Q: What does r²SCAN on HSE06 geometries give for a Na(Ga) center in beta-gallium sesquioxide in C2/m, no. 12 (charge -1, spin 1/2, on the Ga site with 6 O at a mean 2.00 Å, about C1 symmetry, nucleus: Na with 6 O at 2.11 to 2.28 Å, part of the defect, 2.28 Å from the atom with the most spin)?
A: The ²³Na nuclear quadrupole coupling constant is 3.65 MHz and the net unpaired spin inside the atomic Voronoi polyhedron is 0.002 electrons.

Task: estimate the HSE06 hybrid DFT result for a Na(Ga) center in gallium mononitride (charge +1, spin 3/2, about C3v symmetry, nucleus: Na with 4 N at 2.22 to 2.23 Å, part of the defect, 2.23 Å from the atom with the most spin).
Answer: ²³Na nuclear quadrupole coupling constant -2.34 MHz, nuclear quadrupole coupling asymmetry η 0.00, net unpaired spin inside the atomic Voronoi polyhedron 0.071 electrons, net s-electron spin within the atom's projector augmented-wave sphere -0.006 electrons and local p-channel spin population (PAW-sphere projection) 0.028 electrons